Simulation summary

When the (100) surface of FeB-type TiSi [Pnma] (12.9 Å film) is calculated with PBE (remark: doubtful: it includes the strain energy of another functional's geometry), the specific surface energy is 2.49 J/m^2.
We ran SevenNet-l3i5 (machine-learned potential) on the (110) surface plane of rock-salt HfC [#225] (6.6 Å thick layer) and found that its specific surface energy is 3.05 J/m^2. When HfC (phase not stated) is measured, the mean surface energy is 1.825 J/m² (1773 K, multiphase equilibrium).
We ran PBE on the (110) surface plane of rock-salt BaS (11.2 Å thick layer) and found that its specific surface energy is 0.69 J/m^2.
When the (001) surface plane of fcc Al (4.0 Å thick layer) is calculated with r2SCAN+D4, the specific surface energy is 1.27 J/m^2. Measurements on Al (fcc, Fm-3m) find a mean surface energy of 1.1 J/m².
We ran PBE on the (110) surface of zinc-blende AlP [F-43m] (5.8 Å film) and found that its specific surface energy is 0.95 J/m^2.
We ran PBE+D3(BJ) on the (110) surface plane of zinc-blende BP [#216] (11.2 Å thick layer) (remark: doubtful: it includes the strain energy of another functional's geometry) and found that its specific surface energy is 2.46 J/m^2.
We ran PBE on the (111) surface plane of L12 FePd3 (8.8 Å thick layer) (remark: doubtful: it includes the strain energy of another functional's geometry) and found that its specific surface energy is 1.38 J/m^2.
We ran Tersoff (force field) on the (110) surface of zinc-blende GaAs [F-43m] (14.1 Å film) and found that its specific surface energy is 0.92 J/m^2. Experimentally, it has a surface energy of 0.86 J/m² (zinc-blende, (110) face).
When the (010) surface plane of monoclinic CoAs2 (5.8 Å thick layer) is calculated with r2SCAN+rVV10 (remark: doubtful: it includes the strain energy of another functional's geometry), the specific surface energy is 1.51 J/m^2.
We ran PBE on the (100) surface of LaSbTe [P4/nmm] (8.8 Å film) and found that its specific surface energy is 0.64 J/m^2.
We ran PBEsol on the (0001) surface plane of RbSn3 [#194] (5.4 Å thick layer) and found that its specific surface energy is 0.26 J/m^2.
When the (11-20) surface plane of NaBiSSe [#160] (6.2 Å thick layer) is calculated with PBE, the specific surface energy is 0.54 J/m^2.